{"compound": "orthorhombic La3ZnSi2", "space_group": "No. 62", "method": "r2SCAN meta-GGA", "elastic stiffness constant C11 [GPa]": 115, "elastic stiffness constant C12 [GPa]": 35.4, "elastic stiffness constant C13 [GPa]": 38.8, "elastic stiffness constant C22 [GPa]": 111, "elastic stiffness constant C23 [GPa]": 27.6, "elastic stiffness constant C33 [GPa]": 62.3}
{"compound": "rock-salt TlCl", "space_group": "Fm-3m", "method": "r2SCAN+rVV10", "electron band mass [m_0]": 0.35, "measured": "TlCl (phase not stated): electron mass 0.551 m_e (polaron mass, at 5 K or lower, cyclotron resonance)"}
{"compound": "monoclinic NHS2O4F2", "space_group": "No. 4", "method": "r2SCAN+rVV10", "mean atoms-in-molecules (AIM) basin volume for N [Å3]": 13.4, "mean atoms-in-molecules (AIM) basin volume for H [Å3]": 2.2, "mean atoms-in-molecules (AIM) basin volume for S [Å3]": 3.9, "mean atoms-in-molecules (AIM) basin volume for O [Å3]": 17.8, "mean atoms-in-molecules (AIM) basin volume for F [Å3]": 14.8}
{"compound": "rhombohedral CaPdCuAl", "space_group": "No. 160", "method": "r2SCAN meta-GGA", "real part of the relative permittivity at 633 nm": -8.0, "ε″(633 nm)": 3.7}